| compound | symmetry | method | remark | formation energy from the elements [eV per atom] | measured |
|---|---|---|---|---|---|
| orthorhombic Hg₆S₂SeTe₃ | No. 47 | PET-OMAD-S (machine-learned potential) | - | -0.03 | - |
| monoclinic TaTlO₄ | No. 13 | DFT-r2SCAN | - | -2.18 | - |
| tetragonal Ga₂Ni₂Sr | No. 139 | DFT-r2SCAN | - | -0.40 | - |
| AuCd2AlTe4 | I-42m | DFT-r2SCAN | - | -0.46 | - |
| Ru4Pd5 | I4/mmm | r²SCAN+rVV10 | - | 0.15 | - |
| orthorhombic Rh₄La₃Si₄ | No. 71 | DFT-r2SCAN | - | -1.09 | - |
| monoclinic VSn₂S₄Te₂ | No. 8 | MS1 | doubtful: it includes the strain energy of another functional's geometry | -0.34 | - |
| monoclinic Cd₆S₄SeTe | No. 8 | PET-OMat-S (machine-learned potential) | - | -0.59 | - |
| triclinic C₁₀H₁₂Cl₂AuN₄O₂ | No. 2 | DFT-r2SCAN | doubtful: it includes the strain energy of another functional's geometry | -0.18 | - |
| hexagonal MoZnN₂ | No. 186 | vdW-DF3-opt1 | - | -0.52 | - |
| monoclinic MoZrSe₄ | No. 8 | r²SCAN+D3(BJ) | - | -0.97 | - |
| tetragonal Co₂V₃ | No. 123 | PET-OMat-S (machine-learned potential) | - | -0.09 | - |
| rhombohedral Ta₄Zr₃C₇ | No. 160 | MACE-MPA-0 (machine-learned potential) | - | -0.78 | - |
| Sc2TiPd | P4/mmm | MS2 | - | -0.34 | - |
| In2GeO | I-42d | DFT-r2SCAN | - | -0.57 | - |
| tetragonal Al₄IrCeSi₂ | No. 123 | rVV10 | - | -0.57 | - |
| SrPbCu2As2 | P-3m1 | rMS-RPBEl | - | -0.39 | - |
| ErOCl | P4/nmm | DFT-PBEsol | - | -2.94 | ErOCl (phase not stated): formation enthalpy -991 kJ/mol (298 K) |
| monoclinic PuNaKCl₆ | No. 8 | DFT-PBEsol | - | -1.85 | - |
| orthorhombic Ag₃Mo₄ | No. 69 | MACE-MPA-0 (machine-learned potential) | - | 0.43 | - |
| Ru5NiAl6 | Cmmm | DFT-PBEsol | - | -0.65 | - |
| rhombohedral In₂Hf₅N₃ | No. 166 | PET-OMat-S (machine-learned potential) | - | -1.20 | - |
| hexagonal AlNb₂N | No. 194 | r²SCAN+rVV10 | - | -0.86 | - |
| YTaNi2Sn2 | R3m | DFT-PBEsol | - | -0.54 | - |